## clean Cu(111) single-crystal surface, ordered monolayer of the amine C4H11N (R-NH2 → RNH2*, R = butyl), 5.21 molecules per nm², 2 per cell
r2SCAN+rVV10 on rev-vdW-DF2 geometries results
remark: this kind of calculation missed its lab check; such changes were mostly too negative; not every molecule is bonded to the surface
change in work function on coating: -2.15 eV